DFT results

formula	symmetry	case	method	remark	atomic volume [Å^3/atom]
SnInO4	#119	-	optB88-vdW	-	15.4
SrCaCo4As4	#97	-	r2SCAN+rVV10	-	16.1
C4H20B4Cl2P2O6	#2	-	HSE06+D3	-	10.2
In5AsAlP7	#160	-	GGA-PBEsol	-	24.2
Au5Zn3	#123	at 20 GPa	r2SCAN+D3(BJ)+SOC	-	14.2
W3Ta7	C2/m	-	BEEF-vdW	-	17.6
Fe2Sb3	#167	under biaxial strain of +0.75% in the (0001) plane	rVV10	doubtful	20.4
In4Ga2Se5S	#156	-	PET-OMat-S+D3(BJ) (machine-learned potential)	-	27.2